Computed values

RuF5(ads) → RuF4(ads) + F(ads) on Ru(0001) at a CO precoverage of 7.9 nm⁻², periodic surface cell of 1.02 square nanometres by harmonic transition-state theory on optB88-vdW//rev-vdW-DF2 (remark: the same calculation in rev-vdW-DF2 missed its lab check on clean surfaces' barriers; may be too fast, as any rise to the separated fragments isn't counted) => log10 of the forward rate constant in s⁻¹ at 200 °C 11.9, log10 of the forward rate constant in s⁻¹ at 300 °C 12.2, log10 of the forward rate constant in s⁻¹ at 400 °C 12.4, log10(reaction probability per collision from the gas) at 300 °C, site blocking by the layer ignored 0.0
CHCHCCHC* dissociation into CHCCHC* and CH* on Rh(100) by harmonic transition-state theory on RPBE//rev-vdW-DF2 => log10 of the forward rate constant in s⁻¹ at 200 °C 3.3, log10 of the forward rate constant in s⁻¹ at 300 °C 5.1, log10 of the forward rate constant in s⁻¹ at 400 °C 6.3, log10 of the reverse rate coefficient in s⁻¹ per surface site at 300 °C, for unit coverages of the reacting species -1.1